Computed values

Crystal  Symmetry  System  Functional  Remark  Result
Ge-vacancy defect in suspended monolayer GeSe with the puckered, black-phosphorus-like structure  -  -  rev-vdW-DF2  a carrier spreads over the cell; one charge is never the lowest in HSE06 (negative U); an unsure charge correction; such values missed their lab check  double acceptor level (-/2-) above E<sub>v</sub> 0.93 eV; double acceptor level (-/2-) below E<sub>c</sub> 0.26 eV; absolute (-1/-2) transition level (vacuum level = 0) -3.78 eV
SiH<sub>3</sub>CH<sub>3</sub>(a) → SiH<sub>2</sub>CH<sub>3</sub>(a) + H(a) on the Si-terminated (112) face of the tetragonal polymorph of MoSi<sub>2</sub>  -  -  harmonic transition-state theory on RPBE//rev-vdW-DF2  -  log₁₀(k_−1/s⁻¹), reverse step, per site with θ = 1 for each reacting adsorbate, T = 300 °C -0.9; log₁₀ of the surface reaction probability per collision from the gas phase at 300 °C -8.5
clean Mo(110)  -  C atom (bonded to 3 H and C) of intact adsorbed BuNH2, coverage 0.89 per nm²  PBEsol ΔSCF on r2SCAN+rVV10 geometries  not checked against measurements; the hole is probably overscreened in this small cell  core-level C 1s binding-energy shift (relative to C bonded to 3 H and C in gaseous BuNH2, after adding the adsorbate-free surface's work function) -0.99 eV
chlorine-terminated Si(001)-2×1 surface  -  neutral N atom on Si's site, 2.36 nm² cell  RPBE//r2SCAN+rVV10  r2SCAN+rVV10 missed its lab check; includes a rearrangement of the surface; the dopant has lost some of that site's bonds  surface-layer segregation energy, referenced to the ninth layer, negative if favourable -0.61 eV; E<sub>seg</sub>(9→2), negative = favourable -0.74 eV
Cu  #225  interstitial-substitutional H-P pair (P on the Cu site), 108-site supercell  r2SCAN  -  H–P separation in the most stable configuration found 3.16 Å
defect of charge +2 consisting of holes self-trapped as a peroxide in an amorphous oxide of indium, gallium and zinc in the atomic ratio 3:1:2  -  on atoms within a few Å of an O site at the top of the valence band, originally bonded to Ga at 1.97 Å, Zn at 1.97 Å, Zn at 2.01 Å, Zn at 2.03 Å, Fermi level at the conduction band minimum, against the perfect film  HSE06  a learned potential made the glass; not checked against measurements, and a related check on crystals missed; one site in one model  formation energy in charge state +2 2.70 eV
polar o-ZrO<sub>2</sub> with 3.12% of the cations replaced by Te  -  stress-free, one quasi-random Zr31TeO64 cell, single domain, axis 1 the long one and 3 along the polarization as counted from fluorite  HSE06  not checked against measurements  d<sub>33</sub> -1.2 pm/V; d<sub>31</sub> -4.4 pm/V; d<sub>32</sub> -2.2 pm/V; d<sub>15</sub> -3.8 pm/V; d<sub>24</sub> 7.2 pm/V; thin-film piezoelectric coefficient d33,f along c, substrate-clamped -3.13 pm/V
the gas-phase dissociation Al(O2CH)2⁻ (rearranged) → Al(O2CH) + O2CH⁻  -  -  ωB97M-V//ωB97X-D3(BJ)  not checked against measurements  D(0 K) 1.90 eV
amorphous InGaZnO_x (In/Ga/Zn molar ratio 2/2/1)  -  O atom (bonded to 3 In; to 4 In without the defect; 3.84 Å from the defect) at interstitial H (charge +1; as a hydroxyl; nearest metals Ga at 2.4 Å, Zn at 2.5 Å, Ga at 2.5 Å, Ga at 2.8 Å and In at 2.9 Å)  HSE06 on r2SCAN geometries  such values missed their lab check; a learned potential made the glass; includes a lasting rearrangement of the glass  ¹⁷O quadrupolar coupling constant C_Q 4.62 MHz
Mo native oxide, modeled as a-MoO<sub>3</sub> with 4.1 OH/nm²  -  reaction OH* + BuSH → SBu* + H2O (BuSH = butanethiol), 1.46 nm² cell  HSE06-D3(BJ)//r2SCAN+rVV10  r2SCAN+rVV10 missed its lab check on barriers; one patch of a glass that a learned potential made  transition-state energy relative to the adsorbed state 0.79 eV; E<sub>TS</sub> − E(separated reactants) -0.04 eV
cyclo[C(C(CH<sub>2</sub>)(CH<sub>3</sub>))CHCHC(CH<sub>3</sub>)CHCH]* + O* → cyclo[C(C(CH)(CH<sub>3</sub>))CHCHC(CH<sub>3</sub>)CHCH]* + OH* on Ru(0001)  -  -  harmonic transition-state theory on r2SCAN+rVV10//rev-vdW-DF2  the same calculation in rev-vdW-DF2 missed its lab check on barriers  log10 of the forward rate constant in site⁻¹ s⁻¹ at 200 °C and unit coverages -4.0; log10 of the forward rate constant in site⁻¹ s⁻¹ at 300 °C and unit coverages -0.9; log10 of the forward rate constant in site⁻¹ s⁻¹ at 400 °C and unit coverages 1.2; log₁₀(k_−1/s⁻¹), reverse step, per site with θ = 1 for each reacting adsorbate, T = 300 °C 3.3
bare TiN(100)  -  surface N atom (bonded to 5 Ti, and to Zr of the adsorbate; 0.1 Å above the adsorbate-free surface's top heavy atom) beside intact adsorbed ZrCl4, coverage 0.86 per nm²  r2SCAN ΔSCF on r2SCAN+rVV10 geometries  its lab check passed, but had no case like this  N 1s binding energy (referenced to the Fermi level, calibrated to one measured line) 397.69 eV; N 1s core-level shift with respect to the substrate line 0.47 eV; N 1s CLS in the initial-state approximation, relative to the substrate peak 0.41 eV; final-state (screening) contribution to the N 1s binding energy shift from the substrate line 0.06 eV
perovskite SrTiO3 with 3 Hf for Ti in 8 formula units  -  one quasi-random cell, stress-free, space group P1, pseudocubic axes a ≤ b ≤ c  PBEsol  the same calculation in PBEsol on the r2SCAN+rVV10 structure missed its lab check  high-frequency dielectric constant along a 5.28; bb component of the electronic dielectric tensor 5.29; clamped-ion dielectric constant in the c direction 5.35
wurtzite-structure AlN containing 8.33 at.% gallium and 8.33 at.% yttrium relative to total cations  -  stress-free, one quasi-random Al40Ga4Y4N48 cell, single domain  LDA  not checked against measurements  e33 1.70 C m⁻²; e31 -0.66 C m⁻²; e15 -0.41 C m⁻²; effective e<sub>31</sub> of a clamped film -1.28 C m⁻²
cubic diamond (C)  -  Ru on a lattice site, net spin 0 μB at charge 0 and 1 μB at charge -1  DD-r2SCAN  such values missed their lab check  Franck–Condon shift d<sub>FC</sub> in charge state 0, from the geometry of charge state -1 0.36 eV; HR factor, q = 0, starting at the q = -1 geometry 10; accepting-mode phonon energy ħΩ for charge state 0, along the 0/-1 configuration coordinate 36 meV; Franck–Condon shift d<sub>FC</sub> in charge state -1, from the geometry of charge state 0 0.29 eV; HR factor, q = -1, starting at the q = 0 geometry 8.9; accepting-mode phonon energy ħΩ for charge state -1, along the 0/-1 configuration coordinate 32 meV
diamond cubic Si  Fd-3m  interstitial N next to interstitial O, in its lowest form at each charge  HSE06  -  formation energy relative to the unstrained crystal at -1.5% hydrostatic volume strain, charge -1, Fermi energy at the valence band edge 110 meV; formation energy relative to the unstrained crystal at +1.5% hydrostatic volume strain, charge -1, Fermi energy at the valence band edge -109 meV; strain-induced shift in formation energy for the lowest-energy defect orientation, uniaxial stress along [110], -1% strain, q = -1, E<sub>F</sub> = E<sub>VBM</sub> -144 meV; strain-induced shift in formation energy for the lowest-energy defect orientation, uniaxial stress along [110], +1% strain, q = -1, E<sub>F</sub> = E<sub>VBM</sub> -188 meV